DFT results

Formula	System	Theory	Remark	Result
hydroxylated (0001) surface of α-Al₂O₃ with a bridging OH density of 15.3 nm⁻²	C atom (in a molecule with no bond to the surface; bonded to 3 H and C; one of 2 alike) of intact adsorbed SiMe3(NEt2), coverage = 0.73/nm2	r²SCAN ΔSCF on r²SCAN+rVV10 geometries	its lab check passed, but had no case like this	EB(C 1s) (adsorbate-free surface E_vac = 0, calibrated to one experimental line) 289.61 eV
bare, unpassivated (1̄11) surface of the monoclinic polymorph of HfO₂	C atom (bonded to 2 F and C, and to O of the surface) of intact adsorbed hexafluorobutadiene, coverage = 0.76/nm2	r²SCAN ΔSCF on r²SCAN+rVV10 geometries	its lab check passed, but had no case like this; at best metastable, as a reacted form is lower	EB(C 1s) (adsorbate-free surface E_vac = 0, calibrated to one experimental line) 296.46 eV
Ru(0001)-p(2×2)-O (θ = 1/4, hcp sites)	C atom (bonded to 3 H and C; 2.6 Å above the adsorbate-free surface's top heavy atom; one of 2 alike) of intact adsorbed SiH2(NEt2)2, coverage = 0.57/nm2	r²SCAN ΔSCF on r²SCAN+rVV10 geometries	its lab check passed, but had no case like this; partly dissociated, with a bond stretched by over 18%; at best metastable, as a reacted form is lower; a bond of the surface opens	binding energy of the C 1s photoemission line (zero at the Fermi level, calibrated using one measured line) 284.44 eV
bare (010) surface of NiSi (space group Pnma, b < a and b < c)	C atom (bonded to 3 H and N; one of 3 alike) of intact adsorbed NMe3, coverage = 0.89/nm2	r²SCAN ΔSCF on r²SCAN+rVV10 geometries	its lab check passed, but had no case like this; the thin slab distorts; the surface is metastable, as it has a lower form	binding energy of the C 1s photoemission line (zero at the Fermi level, calibrated using one measured line) 286.30 eV
bare GaN(10-10)	C atom (in C8H13Pt; bonded to 3 C, and to N of the surface) of reacted Pt(MeCp)Me3 (split into C8H13Pt (on Ga and N) and CH3 (on Ga)), coverage 1.01 per nm²	r²SCAN ΔSCF on r²SCAN+rVV10 geometries	its lab check passed, but had no case like this; other products may be lower	EB(C 1s) (adsorbate-free surface E_vac = 0, calibrated to one experimental line) 291.60 eV
pristine Ti(0001)	C atom (in C5H7O; bonded to 3 H and C; one of 2 alike) of reacted acetylacetone (enol) (split into C5H7O (on Ti), O (on Ti) and H (on Ti)), coverage = 0.84/nm2	r²SCAN ΔSCF on r²SCAN+rVV10 geometries	its lab check passed, but had no case like this; other products may be lower	binding energy of the C 1s photoemission line (zero at the Fermi level, calibrated using one measured line) 284.81 eV
amorphous Ta2O5 with 4.7 OH per nm²	C atom (in C8H20N2OTa; bonded to 2 H, N and C; C-N 1.47 Å, C-C 1.52 Å) of the adsorbed product of the step O-Ta(NtBu)(NEt2)2* + H2O → O-Ta(NtBu)(NEt2)(OH)* + HNEt2 (earlier: Ta(NtBu)(NEt2)3 binds at O-H and loses NEt2 as HNEt2), coverage 0.79 per nm²	HSE06 ΔSCF on r²SCAN+rVV10 geometries	its lab check passed, but had no case like this; one small patch, and a learned potential made the glass; the surface is metastable, as it has a lower form; the product may have lower forms	EB(C 1s) (adsorbate-free surface E_vac = 0, calibrated to one experimental line) 290.84 eV
hydroxylated cubic bixbyite In₂O₃(111) (3.4 bridging OH/nm²)	C atom (in C2H6InO; bonded to 3 H and In) of the adsorbed product of the step O-InMe2* + H2O2 → O-InMe(OMe)* + H2O (earlier: InMe3 binds at O-H and loses Me as CH4), coverage = 0.56/nm2	HSE06 ΔSCF on r²SCAN+rVV10 geometries	its lab check passed, but had no case like this; the product may have lower forms	EB(C 1s) (adsorbate-free surface E_vac = 0, calibrated to one experimental line) 288.79 eV
hydroxylated (1̄11) face of monoclinic-phase ZrO₂ bearing 4.5 bridging OH groups per square nanometer	C atom (bonded to O and Co; one of 6 alike) of intact adsorbed dicobalt hexacarbonyl tert-butylacetylene, coverage = 0.75/nm2	r²SCAN ΔSCF on r²SCAN+rVV10 geometries	its lab check passed, but had no case like this; at best metastable, as a reacted form is lower; less sure, as electrons probably drifted into a level that the hole pulls down	EB(C 1s) (adsorbate-free surface E_vac = 0, calibrated to one experimental line) 292.49 eV
bare Si(111), with adatoms and rest atoms (2×2)	C atom (bonded to 3 H and C; one of 2 alike) of intact adsorbed acetylacetone (enol), coverage 0.65 per nm²	r²SCAN ΔSCF on r²SCAN+rVV10 geometries	the real surface's full reconstruction is left out; at best metastable, as a reacted form is lower	EB(C 1s) (adsorbate-free surface E_vac = 0, calibrated to one experimental line) 289.33 eV
pristine W(110)	C atom (bonded to H and 2 C, and to 2 W of the surface; C-C 1.44 to 1.46 Å, C-surface W 2.54 to 2.62 Å) of intact adsorbed benzotriazole, coverage = 0.88/nm2	PBEsol ΔSCF on r²SCAN+rVV10 geometries	its lab check passed, but had no case like this	binding energy of the C 1s photoemission line (zero at the Fermi level, calibrated using one measured line) 284.69 eV
clean GaAs(110)	C atom (bonded to H and 2 C) of intact adsorbed hexafluoroacetylacetone (enol), coverage = 0.74/nm2	PBEsol ΔSCF on r²SCAN+rVV10 geometries	its lab check passed, but had no case like this	EB(C 1s) (adsorbate-free surface E_vac = 0, calibrated to one experimental line) 289.03 eV